First-principles data

Compound	Symmetry	Case	Method	Remark	E<sub>form</sub> [eV]
Ti2Ru3RhAl2	I-4m2	neutral Ru-on-Rh antisite, 32-atom cell, from the pure elements	GGA-PBE	-	0.82
GeSi4	R3m	neutral Si vacancy (site 5 of 8), 30-atom cell, Si-rich	DFT-LDA	doubtful: it includes the strain energy of another functional's geometry	3.99
Sc2GaAl3N6	Cm	neutral Sc vacancy (site 1 of 2), 36-atom cell, from the pure elements	r²SCAN	doubtful: it includes the strain energy of another functional's geometry	9.84
MoN (molybdenum mononitride)	P6<sub>3</sub>/mmc	neutral B interstitial defect (B<sub>i</sub>), N-rich case, periodic cell with 32 atoms	DFT-LDA	doubtful: it includes the strain energy of another functional's geometry	3.37